With GFN1-xTB (tight binding), we obtain for monoclinic Ge1 N8 Si5 (space group Pm, No. 6) (-2.25% biaxial strain in the (100) plane) (remark: doubtful) a m_e* of 0.90 m_e. With HSE06@PBE, we obtain for hexagonal Mo2 S3 Se1 (space group P-6m2, No. 187) a calculated lowest direct band-gap energy E_dir of 1.522 eV. Calculations on trigonal Ga1 S3 Sc1 (space group P3m1, No. 156) with PBE+D3(BJ) (remark: without LO-TO splitting) yield a highest-frequency Γ mode without LO–TO splitting of 422 cm-1. Calculations on orthorhombic Mo1 Te8 W3 (space group Pmm2, No. 25) (-1.5% biaxial strain in the (010) plane) with HSE06@PBE yield a calculated electronic band gap of 1.10 eV.